According to revTPSS, NaGaGeO4 (I-4, tetragonal) (remark: doubtful: it includes the strain energy of another functional's geometry) has an E_f of -1.8 eV per atom.
According to MACE-MPA-0 (machine-learned potential), Hf3Zr (Pm-3m, cubic) (remark: without LO-TO splitting) has an ω_max(Γ) of 116 cm-1.
At the r2SCAN level, CdSiSb2 (I-42d) shows a directional harmonic mean hole mass ⟨1/mh*⟩⁻¹ of 0.087 m₀, a G_Hill of 25.93 GPa, a Young's modulus (Voigt–Reuss–Hill average) of 66.57 GPa, a c11 of 76.72 GPa and a c12 of 37.87 GPa.
At the HSE06 level, VNb2C2 (Immm) (remark: without LO-TO splitting) shows an ω_max(Γ) of 710 cm-1.